Simulation summary

Calculations on a surface N atom (bonded to 2 H, and to C of the adsorbate; donating an H bond to N; 0.8 Å above the adsorbate-free surface's top heavy atom) beside reacted CO (turned into CH2NO (with NH2 from the slab, on Si)) on (0001) surface of β-Si$_{3}$N$_{4}$ with NH$_{2}$ and NH coverages of 6.0 and 6.0 nm⁻² (at a coverage of 0.67/nm²) with r2SCAN ΔSCF on r2SCAN+rVV10 geometries (remark: its lab check passed, but had no case like this; other products may be lower) yield a N 1s core ionization energy (relative to the vacuum level of the surface with no adsorbate, calibrated using one experimental peak) of 403.50 eV, a N 1s core-level shift with respect to the substrate line of 3.08 eV, an initial-state N 1s chemical shift referenced to the substrate signal of 2.07 eV and a final-state term of ΔE$_{B}$(N 1s) relative to the substrate peak of 1.01 eV.